Compound; Symmetry; Case; Method; Remark; Result
ordered Pt5In2.5Ga0.5; P2/m, No. 10; -; GAM; -; "electronic DOS in a window of about ±0.4 eV centered on the Fermi energy 0.356 states/eV per atom; ΔH_mix relative to Pt5Ga3 (Pbam) and Pt5In3 (Pbam) 0.721 meV atom⁻¹"
(0 0 1) gadolinium vanadate surface; I4_1/a, No. 88; 8.5 Å film; DFT-PBEsol; -; net magnetization 1.17 μ_B/atom
wurtzite MgSe; P63mc; Ir substituting for Mg, 2.78% Ir; DFT-HSE06; -; "unit-cell parameter a 4.224 Å; c-axis lattice parameter 6.814 Å; doped-site bond distance d_avg, averaged over the 4 nearest neighbours 2.523 Å; volumetric strain based on volume per atom -0.198 %"
titanium monosulfide; P-6m2, No. 187; Te substituting for S (TeS), 1 in 27; DFT-r2SCAN; -; "unit-cell parameter a 3.284 Å; c-axis lattice parameter 3.230 Å; doped-site bond distance d_avg, averaged over the 6 nearest neighbours 2.623 Å; volumetric strain based on volume per atom 1.659 %"
Ti3Pd; Pm-3n; Cd substituting for Pd, 1 in 8; r²SCAN+SOC; -; electronic DOS in a window of about ±0.4 eV centered on the Fermi energy 1.224 states/eV per atom
CrGaMgS4; Imma, No. 74; neutral Mg vacancy (VMg), 28-atom cell; DFT-r2SCAN; -; "average outward breathing displacement of the defect's nearest neighbours -0.006 Å; maximum host-atom displacement 0.114 Å"
Pb6Se2SnTe5; I4mm, No. 107; As substituting for Te (AsTe) (site 1 of 5), 4% As; DFT-HSE06; -; theoretical E_LUMO − E_HOMO 0.000 eV
(1 0 0) BPSe4 surface; I-4, No. 82; 5.6 Å film; TM; -; theoretical Eg 1.58 eV
CuF5Fr2; P4/mmm, No. 123; O substituting for F (OF) (5-fold site), 10% O; DFT-PBEsol; doubtful: the cells may differ in a second way, such as a distortion that only some of them made, so their differences needn't come from the stated change; "electronic DOS in a window of about ±0.4 eV centered on the Fermi energy 0.336 states/eV per atom; spin polarization near EF -0.98 %; net spin magnetic moment per cell 2.594 μB; maximum site-projected spin moment 0.980 μB"
Hf2B3; Cmcm; -; DFT-PBEsol; -; elastic Debye temperature θD 621.7 K
Y2CuGa; P4/mmm; Li substituting for Ga, 1 in 8; BEEF-vdW; doubtful: it includes the strain energy of another functional's geometry; substitution energy 1.13 eV
CrMg3Pt12; P4/mmm, No. 123; Co substituting for Pt (CoPt) (site 3 of 5), 1 in 24; DFT-PBEsol; -; "electronic DOS in a window of about ±0.4 eV centered on the Fermi energy 0.868 states/eV per atom; spin polarization near EF 8.60 %; net spin magnetic moment per cell 5.862 μB; maximum site-projected spin moment 2.248 μB"
(11-20) Br6CaCsIn surface; P312, No. 149; 3.6 Å film; DFT-PBEsol; -; CBM depth below vacuum 3.65 eV
Cl6Cu2Te; R-3, No. 148; -; rev-vdW-DF2; -; atomic volume 23.9 Å³ per atom
O2Se3Y4; C2/m, No. 12; Te substituting for Se (TeSe) (6-fold site), 1 in 9; SCAN+rVV10; doubtful: it includes the strain energy of another functional's geometry; substitution energy 1.68 eV
Ta2TiO6; P42/mnm; neutral Ta vacancy, 36-atom cell; DFT-PBEsol; -; "electronic DOS in a window of about ±0.4 eV centered on the Fermi energy 0.374 states/eV per atom; net spin magnetic moment per cell 0.000 μB; maximum site-projected spin moment 0.000 μB"
CdSe; Pmmn; As substituting for Se (site 1 of 2), 1 in 12; rev-vdW-DF2; doubtful: it includes the strain energy of another functional's geometry; substitution energy 1.85 eV
FrICl2; R-3m; (11-20) surface, 9.5 Å film; rVV10; doubtful: it includes the strain energy of another functional's geometry; surface formation energy 0.19 J/m2
(0 1 0) Co2CuRu3 surface; Amm2, No. 38; 3.9 Å film; DFT-PBEsol; -; "mean nearest-neighbour distance 2.395 Å; distance between the top and bottom atomic planes of the slab 2.612 Å; shortest interatomic contact 2.181 Å"
scheelite scandium vanadate; -; Pb substituting for vanadium (Pb_{V}), 10% Pb; DFT-r2SCAN; -; "net spin magnetic moment per cell 1 μB; maximum site-projected spin moment 0.113 μB"
In5Al3Sb8; Cm; neutral Sb vacancy (site 6 of 8), 48-atom cell; DFT-PBEsol; -; theoretical E_LUMO − E_HOMO 0.000 eV
GeNiPd; P4/nmm, No. 129; -; vdW-DF; -; electronic DOS in a window of about ±0.4 eV centered on the Fermi energy 0.232 states/eV per atom
AuNb2; Fmmm, No. 69; -; HSE12; -; "electronic DOS in a window of about ±0.4 eV centered on the Fermi energy 0.446 states/eV per atom; GH 35.01 GPa; VRH-averaged elastic modulus E 98.88 GPa; Poisson's ratio (Voigt–Reuss–Hill average) 0.412; polycrystalline longitudinal sound velocity 4.387 km s⁻¹; shear sound speed (polycrystalline) 1.696 km s⁻¹"
AuBaMg2Zn; I4mm, No. 107; -; PET-OMat-S (machine-learned potential); -; softest optical mode frequency at q = 0 (negative if unstable) 68.52 cm⁻¹
B8Cr3W3; P-1, No. 2; -; DFT-r2SCAN; -; net magnetization 0.41 μ_B/atom
Ru2CoNi2Al3; R3m; neutral Ru vacancy (14-fold site), 32-atom cell; DFT-HSE06; -; "electronic DOS in a window of about ±0.4 eV centered on the Fermi energy 0.232 states/eV per atom; spin polarization near EF 10.44 %; net spin magnetic moment per cell 12.82 μB; maximum site-projected spin moment 2.368 μB"
Al2C2HfV3; P3m1, No. 156; neutral C vacancy (Vac_{C}) (next to 3 Hf and 3 V), 32-atom cell; DFT-r2SCAN; -; "average outward breathing displacement of the defect's nearest neighbours 0.050 Å; maximum host-atom displacement 0.072 Å"
TiTe; Pnma; (100) surface, 10.1 Å film; DFT-HSE06; -; workfunction 4.64 eV
α-tin; -; substitutional Fe dopant (FeSn), 3.12% Fe; HSEsol; -; "electronic DOS in a window of about ±0.4 eV centered on the Fermi energy 0.131 states/eV per atom; maximum site-projected spin moment 3.647 μB"
BiCuHfS4; Imma, No. 74; Ta substituting for Hf (TaHf), 1 in 4; r²SCAN+D3(BJ)-ATM; doubtful; "net spin magnetic moment per cell 0.111 μB; maximum site-projected spin moment 0.066 μB"
AlGaIn4Sb6; P3m1, No. 156; Sn substituting for In (SnIn) (site 2 of 4), 6.25% Sn; DFT-r2SCAN; -; "unit-cell parameter a 4.556 Å; c-axis lattice parameter 22.29 Å; doped-site bond distance d_avg, averaged over the 4 nearest neighbours 2.853 Å; volumetric strain based on volume per atom 0.675 %"
Bi2Cs2O5; P1, No. 1; N substituting for O (NO) (site 5 of 5), 5% N; DFT-PBEsol; doubtful; net spin magnetic moment per cell 1 μB